## Li2Pd3B (P4132)
DFT (r2SCAN) results
mass density: 7.36 g/cm³
energy relative to competing phases: -61 meV per atom
crystal binding energy relative to isolated atoms: 4.06 eV atom⁻¹
total density of states (TDOS) at E<sub>F</sub>: 0.36 per eV per atom

## tetragonal Sr<sub>21</sub>La<sub>6</sub>O<sub>26</sub> (I4/mmm, tetragonal)
DFT (r2SCAN) results
volume: 17.6 Å3/atom

## ZnInAlO4 (Cmcm)
DFT (r2SCAN) results
net spin moment: 0.00 Bohr magnetons per atom

## LiAlSi7As2 (P-3m1)
hybrid DFT (HSE06) results
MFP below which phonons contribute 50% of κ<sub>lat</sub> at 300 K (HSE06, BTE): 66.5 nm
four-phonon scattering fraction for heat-carrying phonons at 300 K (BTE, HSE06): 8.5 %

## (211) Cu3Ti-type Cu<sub>3</sub>Sn surface
DFT (r2SCAN) results
specific surface energy: 1.07 J m-2

## 2H-barium nickel trioxide (P6<sub>3</sub>/mmc, hexagonal), temperature: 600, bands: hse06, carriers: electrons, doping: 19
strained cells' levels (r2SCAN, without spin-orbit coupling) results
CBM deformation potential E<sub>def</sub>: 1.5 eV

## gamma-lanthanum metaborate
hybrid DFT (HSE06) results
calculated band gap E<sub>g</sub>: 7.34 eV

## rhombohedral BAsO<sub>3</sub> (R3, rhombohedral)
hybrid DFT (HSE06) results
calculated smallest direct gap: 6.16 eV
calculated E<sub>g</sub> (with SOC): 5.43 eV

## cubic Pr<sub>4</sub>As<sub>3</sub> (I-43d, cubic)
linear response in r2SCAN results
EPC constant λ: 0.92

## monoclinic Se<sub>2</sub>S (P2<sub>1</sub>/c, monoclinic)
hybrid DFT (HSE06) results
calculated smallest direct gap: 2.56 eV

## MgIrO3 (R-3)
DFT (r2SCAN) results
E<sub>f</sub>: -1.64 eV atom⁻¹

## Zn3WN4 (P-43m)
DFT (r2SCAN) results
mass density: 7.45 g/cm³
energy relative to competing phases: 28 meV per atom
crystal binding energy relative to isolated atoms: 4.32 eV atom⁻¹

## Li2LuYFe2H12 (P3m1)
DFT (r2SCAN) results
mass density: 4.65 g/cm³
energy relative to competing phases: 38 meV per atom
crystal binding energy relative to isolated atoms: 3.21 eV atom⁻¹

## monoclinic boron monosulfide (C2/m, monoclinic), temperature: 300
HSE06+D3 results
lattice thermal conductivity along the most conductive direction at 300 K from the Boltzmann transport equation with HSE06: 245.60 W/mK
mean lattice contribution to the thermal conductivity at 300 K with all elements monoisotopic (Boltzmann equation, HSE06): 131.33 W/mK
four-phonon scattering fraction for heat-carrying phonons at 300 K (BTE, HSE06): 1.6 %
MFP below which phonons contribute 50% of κ<sub>lat</sub> at 300 K (HSE06, BTE): 237.9 nm
κ<sub>ph</sub>(300 K) along a from HSE06 Boltzmann transport calculations: 31.58 W/mK
b-axis lattice thermal conductivity at 300 K (HSE06, phonon BTE): 245.60 W/mK

## monoclinic Y<sub>3</sub>NS (C2/m, monoclinic), spin-orbit: if heavy
isotropic Eliashberg theory in r2SCAN results
r2SCAN-based isotropic Migdal–Eliashberg critical temperature corrected for spin-orbit interaction where applicable: 0.0 K

## monoclinic SmSbS<sub>3</sub> (P2<sub>1</sub>/c, monoclinic)
DFT (r2SCAN) results
volume: 24.3 Å3/atom